Computed values

| crystal | symmetry | functional | G_Hill [GPa] | Young's modulus (Voigt–Reuss–Hill average) [GPa] | VRH Poisson's ratio | empirically predicted hardness HV [GPa] | longitudinal acoustic velocity (polycrystalline average) [km s⁻¹] | transverse acoustic velocity vT in polycrystalline form [km s⁻¹] |
|---|---|---|---|---|---|---|---|---|
| Ga3AlAs3Sb | No. 6 | GFN1-xTB (tight binding) | 23.08 | 61.14 | 0.325 | 3.485 | 4.251 | 2.167 |